{"compound": "C12H12N2O5", "space_group": "#2", "method": "r²SCAN+rVV10", "average QTAIM atomic volume of C [Å³]": 10.0, "average QTAIM atomic volume of H [Å³]": 5.5, "average QTAIM atomic volume of O [Å³]": 16.1, "average QTAIM atomic volume of N [Å³]": 8.5}
{"compound": "K2Sc2NpSe6", "space_group": "C2/m", "method": "HSE06", "theoretical direct band gap [eV]": 2.42}
{"compound": "GaZn2", "space_group": "#227", "method": "r2SCAN", "minimum Zn–Zn interatomic distance [Å]": 2.57, "first-neighbor distance r(Zn–Ga) [Å]": 3.01}
{"compound": "CuPdY", "space_group": "#187", "method": "r2SCAN", "Vzz at the Y nucleus [×10²¹ V/m²]": -1.70, "ηQ(Y)": 0.00, "Vzz at the Pd nucleus [×10²¹ V/m²]": 5.53, "ηQ(Pd)": 0.00, "Pd quadrupolar coupling constant CQ (absolute value) [MHz]": 88.2, "max. NQR freq. (Pd) [MHz]": 26.5}